DFT results

crystal  symmetry  case  method  remark  result
β-Sn(110) surface  I4₁/amd  12.4 Å thick film  DFT (PBEsol)  doubtful: the k-mesh, or the interpolation on it, may be too coarse  density of states N(E) averaged over approximately EF ± 0.2 eV 0.571 states/eV per atom
MnFe5  P2/m  (100) surface, 9.6 Å film  DFT (PBEsol)  doubtful  density of states N(E) averaged over approximately EF ± 0.2 eV 1.117 states/eV per atom; spin polarisation of the electronic states near the Fermi level 3.44 %; largest local magnetic moment (spin contribution) 2.605 μB
ordered Hf₀.₅Ti₀.₅N(110) surface  P4/mmm  6.6 Å thick film  DFT (PBEsol)  -  density of states N(E) averaged over approximately EF ± 0.2 eV 0.404 states/eV per atom
Rh  Fm-3m  -  WC  -  density of states N(E) averaged over approximately EF ± 0.2 eV 1.353 states/eV per atom; average electron speed at the Fermi level 5.906 10⁵ m/s
4H-Au(0001) surface  P6₃/mmc  4.8 Å thick film  DFT (PBEsol)  -  density of states N(E) averaged over approximately EF ± 0.2 eV 0.305 states/eV per atom
AgCu₂  P3̄m1  -  DFT (PBEsol)  -  density of states N(E) averaged over approximately EF ± 0.2 eV 0.291 states/eV per atom; average electron speed at the Fermi level 11.12 10⁵ m/s
PdZnAl₄(100) surface  I422  12.4 Å thick film  DFT-LDA  doubtful  density of states N(E) averaged over approximately EF ± 0.2 eV 0.403 states/eV per atom
LaAu₂  -  film with its surfaces parallel to the (110) planes, ~8 Å thick, outermost Au replaced by Zn  r2SCAN meta-GGA  -  density of states N(E) averaged over approximately EF ± 0.2 eV 0.712 states/eV per atom